First-principles data

Crystal & Case & Functional & Remark & Enthalpy of mixing from the two-dimensional end members InSe and GaSe of the same structure type [meV atom⁻¹] \\
\hline
InGaSe2 & 2D form & SevenNet-l3i5 (machine-learned potential) & doubtful: the cell and its end members may not have kept one structure & 10.42 \\
InGa5Se6 & 2D form & revPBE & doubtful: it includes the strain energy of another functional's geometry & 7.858 \\
InGa7Se8 & 2D form & GGA-PBEsol & doubtful: the cell and its end members may not have kept one structure & 6.826 \\